Calculated properties

the bimolecular gas-phase insertion step SiH2 + CrO2Cl2 → CrO2(SiH2Cl)Cl was studied in r²SCAN-D4//ωB97X-D3(BJ) (remark: the same calculation in ωB97M-V missed its lab check on transition metals' reaction enthalpies; a species has a lower, rearranged form), where its reaction enthalpy at 298 K equals -267.3 kJ/mol. the gas-phase reaction Pd(acac)2 + H2O → Pd(OH)(acac) + Hacac (acac: acetylacetonato) was studied in r²SCAN-D4//PBE0-D3(BJ) (remark: not checked against measurements), where its reaction enthalpy at 298 K equals 179.6 kJ/mol. Within r²SCAN-D4//PBE0-D3(BJ), the gas-phase reaction SiMe3(NHSiMe3) + H2O → SiMe2(NHSiMe3)(OH) + CH4 is found to have a reaction enthalpy at 298 K of -115.8 kJ/mol. Within PBE0-D3(BJ), the gas-phase reaction Se(OEt)2 + H2O → Se(OH)(OEt) + EtOH (remark: not checked against measurements) is found to have a reaction enthalpy at 298 K of 14.1 kJ/mol and a reaction entropy at 298 K and 1 bar of 27 J/(mol K). Within ωB97M-V//ωB97X-D3(BJ), the gas-phase ligand-exchange reaction TiBr4 + Al(CH3)3 → Ti(CH3)Br3 + Al(CH3)2Br (remark: not checked against measurements) is found to have a reaction enthalpy at 298 K of -23.7 kJ/mol, a Gibbs energy of reaction at 100 °C and 1 bar of -32.1 kJ/mol, a Gibbs energy of reaction at 200 °C and 1 bar of -35.1 kJ/mol, a Gibbs energy of reaction at 300 °C and 1 bar of -38.4 kJ/mol and a Gibbs energy of reaction at 400 °C and 1 bar of -41.8 kJ/mol. the gas-phase reaction GeH3(hmds) → GeH2 + SiMe3(NHSiMe3) (hmds: bis(trimethylsilyl)amido) was studied in PBE0-D3(BJ) (remark: not checked against measurements), where its reaction enthalpy at 298 K equals 160.0 kJ/mol and its reaction entropy at 298 K and 1 bar equals 172 J/(mol K). the gas-phase reaction AsBr3 + H2O → AsBr2(OH) + HBr was studied in ωB97M(2)//PBE0-D3(BJ) (remark: not checked against measurements), where its reaction enthalpy at 298 K equals 27.2 kJ/mol. Within PBE0-D3(BJ), the gas-phase reaction AlEt2Cl + HF → AlEtFCl + C2H6 is found to have a reaction enthalpy at 298 K of -180.7 kJ/mol and a reaction entropy at 298 K and 1 bar of 8 J/(mol K).